Calculated properties

BaH(OH) [P4/nmm, #129]; r2SCAN; density of states effective mass for electrons 0.53 mₑ; effective DOS N_c (T = 300 K) 9.7e+18 cm^-3; CB1–CB2 separation 0.79 eV; m_h* 5.8 mₑ; valence-band density-of-states effective mass 7.1 mₑ; valence band effective density of states N_v at room temperature 4.8e+20 cm^-3
carbon dioxide [R-3c, #167]; r²SCAN+rVV10; density of states effective mass for electrons 0.70 mₑ; effective DOS N_c (T = 300 K) 1.5e+19 cm^-3; CB1–CB2 separation 0.79 eV; m_h* 8.6 mₑ; valence-band density-of-states effective mass 12 mₑ; valence band effective density of states N_v at room temperature 1.1e+21 cm^-3
sodalite-type Li4Be3(PO4)3Br; r2SCAN; density of states effective mass for electrons 0.54 mₑ; effective DOS N_c (T = 300 K) 9.9e+18 cm^-3; CB1–CB2 separation 1.53 eV; m_h* 22 mₑ; valence-band density-of-states effective mass 24 mₑ; valence band effective density of states N_v at room temperature 2.9e+21 cm^-3
BaBiSbO6 [P-31c]; r2SCAN; density of states effective mass for electrons 0.55 mₑ; effective DOS N_c (T = 300 K) 1e+19 cm^-3; CB1–CB2 separation 0.32 eV; m_h* 6.1 mₑ; valence-band density-of-states effective mass 13 mₑ; valence band effective density of states N_v at room temperature 1.2e+21 cm^-3
ThZnPN [R-3m, #166]; r2SCAN; density of states effective mass for electrons 0.66 mₑ; effective DOS N_c (T = 300 K) 1.3e+19 cm^-3; CB1–CB2 separation 0.17 eV; m_h* 0.62 mₑ; valence-band density-of-states effective mass 1.4 mₑ; valence band effective density of states N_v at room temperature 4.1e+19 cm^-3
Tl2NiSnO6 [C2, #5]; r²SCAN+U; density of states effective mass for electrons 0.19 mₑ; effective DOS N_c (T = 300 K) 2.1e+18 cm^-3; E(next same-spin CB) − E(lowest CB) 2.28 eV; m_h* 3.3 mₑ; valence-band density-of-states effective mass 5.7 mₑ; valence band effective density of states N_v at room temperature 3.4e+20 cm^-3
CsNa2TcO4 [I-42m]; r2SCAN; density of states effective mass for electrons 3.4 mₑ; effective DOS N_c (T = 300 K) 1.6e+20 cm^-3; E(next same-spin CB) − E(lowest CB) 0.00 eV; m_h* 5.3 mₑ; valence-band density-of-states effective mass 6.2 mₑ; valence band effective density of states N_v at room temperature 3.9e+20 cm^-3
Fr3Co2F7 [I4/mmm]; r²SCAN+U; density of states effective mass for electrons 45 mₑ; effective DOS N_c (T = 300 K) 7.5e+21 cm^-3; E(next same-spin CB) − E(lowest CB) 0.00 eV; m_h* 16 mₑ; valence-band density-of-states effective mass 14 mₑ; valence band effective density of states N_v at room temperature 1.3e+21 cm^-3
Na2AgSrF8 [P-1, #2]; r2SCAN; density of states effective mass for electrons 12 mₑ; effective DOS N_c (T = 300 K) 1e+21 cm^-3; E(next same-spin CB) − E(lowest CB) 0.00 eV; m_h* 2.7 mₑ; valence-band density-of-states effective mass 8.2 mₑ; valence band effective density of states N_v at room temperature 5.9e+20 cm^-3
TlAtO3 [R3m, #160]; r2SCAN; density of states effective mass for electrons 0.66 mₑ; effective DOS N_c (T = 300 K) 1.3e+19 cm^-3; CB1–CB2 separation 0.00 eV; m_h* 0.42 mₑ; valence-band density-of-states effective mass 0.41 mₑ; valence band effective density of states N_v at room temperature 6.5e+18 cm^-3
Mg3PN [P4/mbm]; r2SCAN; density of states effective mass for electrons 0.52 mₑ; effective DOS N_c (T = 300 K) 9.5e+18 cm^-3; CB1–CB2 separation 0.00 eV; m_h* 0.57 mₑ; valence-band density-of-states effective mass 0.97 mₑ; valence band effective density of states N_v at room temperature 2.4e+19 cm^-3
BaTeF6 [C2/m, #12]; r2SCAN; density of states effective mass for electrons 5.1 mₑ; effective DOS N_c (T = 300 K) 2.9e+20 cm^-3; CB1–CB2 separation 0.10 eV; m_h* 1.4 mₑ; valence-band density-of-states effective mass 3.1 mₑ; valence band effective density of states N_v at room temperature 1.4e+20 cm^-3
Li3YPu2Te6 [C2/m, #12]; r²SCAN+rVV10; density of states effective mass for electrons 13 mₑ; effective DOS N_c (T = 300 K) 1.1e+21 cm^-3; E(next same-spin CB) − E(lowest CB) 0.00 eV; m_h* 0.71 mₑ; valence-band density-of-states effective mass 0.84 mₑ; valence band effective density of states N_v at room temperature 1.9e+19 cm^-3
La2SiO4(CN2) [P21/c]; r2SCAN; density of states effective mass for electrons 22 mₑ; effective DOS N_c (T = 300 K) 2.6e+21 cm^-3; CB1–CB2 separation 0.00 eV; m_h* 2.2 mₑ; valence-band density-of-states effective mass 4.5 mₑ; valence band effective density of states N_v at room temperature 2.4e+20 cm^-3
Mg2P2Se6 [R-3, #148]; r²SCAN+rVV10; density of states effective mass for electrons 3.0 mₑ; effective DOS N_c (T = 300 K) 1.3e+20 cm^-3; CB1–CB2 separation 0.13 eV; m_h* 0.97 mₑ; valence-band density-of-states effective mass 3.9 mₑ; valence band effective density of states N_v at room temperature 2e+20 cm^-3
Bi2Au5F21 [P-1, #2]; r2SCAN; density of states effective mass for electrons 2.3 mₑ; effective DOS N_c (T = 300 K) 9e+19 cm^-3; CB1–CB2 separation 0.21 eV; m_h* 20 mₑ; valence-band density-of-states effective mass 12 mₑ; valence band effective density of states N_v at room temperature 1.1e+21 cm^-3